tetragonal Li4Rb2KCsTe4 (I4mm, no. 107) (biaxial ε∥ = -1.5%, (001) plane) was studied in PBEsol, where its lowest ω_opt(Γ) (< 0 if imaginary) equals 53.52 cm-1, its mean high-frequency relative permittivity equals 4.699, its static refractive index n(0) averaged over directions equals 2.168 and its Δn (ne − no) equals -0.083.
rhombohedral ZnPb4Se2Te3 (R3m, no. 160) (constrained to the Pb4CdSe2Te3 lattice) was studied in GFN1-xTB (tight binding) (remark: without LO-TO splitting), where its maximum zone-center phonon frequency (no LO-TO splitting) equals 174 cm-1.